First-principles data

r2SCAN predicts that ZnAuNi (space group Cm, no. 8) has an elastic constant C46 of 7.5 GPa.
r2SCAN+rVV10 predicts that C₄H₂₄B₂MgN₄ (space group P2₁2₁2, no. 18) has an elastic constant C11 of 30.9 GPa, an elastic constant C12 of 6.6 GPa, an elastic constant C13 of 11.9 GPa, an elastic constant C22 of 30.1 GPa, an elastic constant C23 of 8.6 GPa and an elastic constant C33 of 31.4 GPa.